Calculated properties

According to r2SCAN+rVV10, TlPb$_7$Te$_8$ (thallium lead telluride) (No. 225) has a shear modulus of elasticity of 20 GPa and a tensile modulus of 52 GPa.